Simulation summary

Calculations on Pb3SnTe4 [R-3m] with r2SCAN (remark: doubtful) yield a mean electron mass of 0.15 electron masses.

With r2SCAN, we obtain for trigonal Na2LaAgI6 [P-3m1] (remark: doubtful) a mean electron mass of 3.07 electron masses.

With PBEsol, we obtain for monoclinic BaCuAuF6 [C2] (remark: doubtful: the gap is so narrow that the bands may be inverted) a mean electron mass of 0.98 electron masses.

Calculations on trigonal KYTe2 [P-3m1] with PBEsol yield a mean electron mass of 0.52 electron masses.